DFT results

According to r²SCAN, Si interface diffusion at the Mo(110) ∥ TiN(111) CSL interface (Ti termination) (14:13 supercell match, relative rotation 0.8°, with the strain (0.2% and -2.7%) applied to TiN) (remark: this method missed its lab check; an idealized interface) has a Si–V pair migration energy along [-111] (Mo sites) of 1.38 eV and a Si–V pair migration energy along [1-12] (Mo sites) of 1.38 eV.